Simulation summary

With r²SCAN, we obtain for AgHg2AlTe4 (I-42m) a r2SCAN electronic dielectric constant of 10.67.
With r²SCAN, we obtain for Zr6Sn2O (P4/mnc) a width of the energy window where the principal components of Re ε differ in sign of 0.00 eV, a metric chroma (C*) of 3, a perceptual lightness L* of 75.4, a color coordinate a* of 2, a CIE 1976 colour parameter b* of 2 and a smallest eigenvalue of the plasma frequency tensor of 2.20 eV.
Calculations on LiPd2In4 (P4/mmm) with r²SCAN yield a crystallographic density Dx of 8.32 g/cm3, a formation energy ΔEcp relative to the most competing phases of 8 meV/atom, an E_coh per atom of 3.28 eV per atom and an electronic density of states at the Fermi level N(EF) of 0.28 per eV per atom.
Calculations on Mg2CdZn2Te5 (C2) (temperature: 900, bands: hse06, carriers: holes, doping: 19) with strained cells' stresses (r²SCAN+rVV10) yield a longitudinal elastic constant supplied to AMSET of 67 GPa.